Calculated properties

[WC] Mg2Ge3O8 (C2/m): volume = 10.6 Å³/atom
[PET-MAD-S 1.6 (machine-learned potential)] ordered PdBiTe0.75Se0.25 (#146): volume = 24.9 Å³/atom
[r2SCAN] Fe3Ir (#225): volume = 12.7 Å³/atom
[optB88-vdW] NaSbSeS (#10): volume = 24.6 Å³/atom